At the hybrid DFT (HSE06) level, Sc4BAs2 (space group I4/mmm) (on the lattice of Sc4BSb2) shows a DOS near E_F (about ±0.2 eV) of 0.563 states/eV per atom.
At the DFT (r2SCAN) level, HfZrGeO6 (space group P3m1) shows a ρ of 7.898 g/cm³, an average nearest-neighbor distance ⟨d_NN⟩ of 2.087 Å, a lattice parameter a of 3.538 Å, a unit-cell parameter c of 8.503 Å and an avg. NN distance at the Ge site (8 neighbors) of 2.087 Å.
At the EAM (force field) level, Ag8Cu (space group C2/m) ((100) in-plane biaxial strain of +1.5%) shows an elastic strain energy of 3.652 meV atom⁻¹ and a mean biaxial stress (tension positive) of 2.312 GPa.
According to r2SCAN+rVV10, Ca2Ni4AgSb3 (space group P-4m2) has a formation enthalpy of -0.47 eV atom⁻¹.
At the MACE-MPA-0 (machine-learned potential) level, Mg4Zn3CdSe8 (space group C2) (+4.5% strain applied along the [001] axis) shows a V/N of 26.6 Å3/atom.
At the DFT (PBEsol) level, TaWNb2S8 (space group P3m1) shows a DOS near E_F (about ±0.4 eV) of 0.516 states/eV per atom.
At the DFT (PBEsol) level, CaPt2ZnSn (space group P4/nmm) shows a DOS near E_F (about ±0.2 eV) of 0.448 states/eV per atom.
According to DFT (LDA), GaBiN (space group R-3m) has a DOS near E_F (about ±0.2 eV) of 0.213 states/eV per atom.